Compound, Space group, System, measured, Method, Calculated bandgap [eV]
BiSbTe₃, R3m, "2D slab, 2L", -, HSE06 hybrid DFT, 0.70
rocksalt barium selenide(110) slab, -, 11.6 Å slab, "bulk BaSe (NaCl type, Fm-3m): band gap = 3.42 eV (single crystal, 2 K, indirect, X conduction band to Gamma valence band)", SCAN, 1.88
Hf4S3Se5, Cm, -, -, PBE+D3(BJ), 0.38
PbNbO3, Pm-3m, -, -, HSE06 hybrid DFT, 0.00